## Mn$_{3}$FeP$_{4}$O$_{16}$ [Pm]
r²SCAN+U results
site moments (Fe): 3.97 μB

## CuCl5 [P2/m]
r²SCAN+rVV10 results
site moments (Cu): 0.48 μB

## Sr3Mn2O5Cl2 [I4/mmm]
r²SCAN+U results
site moments (Mn): 3.43 μB

## CdUMoO₆ [P4₂nm]
r²SCAN+U results
site moments (U): 0.20 μB
site moments (Mo): 1.06 μB

## PuAgKBr$_{6}$ [P$\bar{3}$1c]
r²SCAN+U results
site moments (Pu): 4.07 μB
site moments (Br): -0.04 μB

## VBa$_{2}$S$_{4}$ [I4/mmm]
r2SCAN results
site moments (V): 1.09 μB

## ZnCo$_{7}$ [Fm$\bar{3}$m]
r2SCAN results
site moments (Zn): -0.05 μB

## NpTlRb$_{2}$F$_{8}$ [I$\bar{4}$m2]
r²SCAN+U results
site moments (Np): 1.82 μB

## CoHfAs$_{2}$ [P4/nmm]
r2SCAN results
site moments (Co): 1.03 μB

## Cu2FeBr6 [C2/c]
r²SCAN+U+rVV10 results
site moments (Cu): -0.23 μB
site moments (Fe): 3.86 μB

## FeIr2Pd [R-3m]
r2SCAN results
site moments (Fe): 3.02 μB
site moments (Ir): 0.12 μB
site moments (Pd): -0.13 μB

## ZnPtNi$_{2}$ [P4/mmm]
r2SCAN results
site moments (Ni): 0.69 μB
site moments (Pt): 0.16 μB

## Pd$_{14}$CrTe [P4/mmm]
r2SCAN results
site moments (Cr): 3.38 μB

## SrEuTe2 [R-3m]
r²SCAN+rVV10 results
site moments (Eu): 6.91 μB
site moments (Te): -0.04 μB

## EuFrSb [P4/nmm]
r²SCAN+rVV10 results
site moments (Eu): 6.92 μB
site moments (Sb): -0.07 μB

## OsPuB$_{2}$ [Pnma]
r2SCAN results
site moments (Pu): 4.11 μB
site moments (Os): -0.21 μB
site moments (B): -0.04 μB